Task: estimate the rev-vdW-DF2//r²SCAN+rVV10 result for the reaction MoF6 → MoF4* + F* + F* at a full inhibitor layer of butylphosphonic acid (bound by BuPO3H2 → PC4H10O3* + ½ H2; 5.9 per nm²) on Mo (110), bare (lateral cell area: 1.54 nm²) (remark: not checked against measurements; a higher saddle may lie on the way; an inhibitor lifts off the surface, over an unknown barrier; from a constrained structure, not a true saddle; includes a rearrangement of the surface; the inhibitors move aside, over an unknown barrier; the top may be a constrained point on the way into the layer).
Answer: transition-state energy (relative to the separated reactants) 2.15 eV

Task: estimate the optB88-vdW//r²SCAN+rVV10 result for the reaction CoCp(CO)2 → Co(C5H5)(CO)* + CO* (CoCp(CO)2 = dicarbonyl(cyclopentadienyl)cobalt) at a full inhibitor layer of butanethiol (bound by BuSH → C4H9S* + ½ H2; 6.1 per nm²), less one molecule per cell, on Cu (111), bare (lateral cell area: 1.48 nm²) (remark: not checked against measurements).
Answer: reaction energy (from the separated reactants to the adsorbed products) 1.32 eV

Task: estimate the rev-vdW-DF2//r²SCAN+rVV10 result for the reaction HfCl4 → HfCl3* + Cl* at a full inhibitor layer of aniline (bound by aniline → aniline*; 3.3 per nm²) on HfO$_{2}$ (amorphous, 6.7 surface F per nm²) (lateral cell area: 1.19 nm²) (remark: not checked against measurements; from a constrained structure, not a true saddle; one patch of a glass that a learned potential made; the slab has a lower form; the true top may be higher).
Answer: activation barrier (from the adsorbed state) 0.51 eV

Task: estimate the r²SCAN+rVV10 result for MoCl5 adsorbed on alpha-cristobalite SiO$_{2}$(101) with 4.9 surface OCH$_{3}$ sites/nm² (lateral cell area: 1.63 nm²).
Answer: shortest distance from the molecule's Mo to the surface's O 2.25 Å, elongation of the molecule's most stretched Mo-Cl bond on adsorption 3 % and net Bader charge of the adsorbed molecule -0.11 e